Q: What does HSE06 give for thortveitite-type magnesium diarsenate (remark: or more)?
A: The HSE06 minimum direct CB1–CB2 splitting near the CBM is 3 eV.

Q: What does HSE06 give for Mg2ZnO3 (space group P-3m1) (remark: or more)?
A: The HSE06 minimum direct CB1–CB2 splitting near the CBM is 3 eV.